Task: estimate the RPBE result for NH$_{3}$ on bare θ-TaN(0001) with an Ta outermost layer (non-dissociative adsorption, θ = 1.12 nm⁻²) (remark: the surface is metastable, as it has a lower form).
Answer: shortest bond from adsorbate N to surface Ta 2.34 Å

Q: What does r2SCAN+rVV10 give for HfCp(NMe2)3 adsorbed on bare Ta(110) (non-dissociative adsorption, θ = 0.81 nm⁻²)?
A: The shortest bond from adsorbate N to surface Ta is 2.24 Å, the largest change in Hf-N bond length on adsorption is 0.198 Å, the largest change in Hf-C bond length on adsorption is 0.107 Å and the largest change in C-N bond length on adsorption is 0.029 Å.